Simulation summary

When the band of the O-H stretch of hydrogen-bonded OH bonded to Si (the highest in wavenumber of 4 such; one mode per cell) at the reacting site before the step Si-O-H* + HfCl4 → Si-O-HfCl3* + HCl (earlier: SiCl4 binds at O-H and loses Cl as HCl, then H2O replaces the grafted group's Cl with OH, releasing HCl (three times)) on (101)-oriented alpha-cristobalite SiO2 with 4.9 Q3 Si-OH surface sites per nm² (1.6 nm² per periodic cell) is calculated with r2SCAN+rVV10, the average length of the stretching bonds is 0.970 Å, the Cartesian spring constant between the bonded atoms along the internuclear axis is 45.8 eV/Å² and the H···O hydrogen-bond length is 2.02 Å.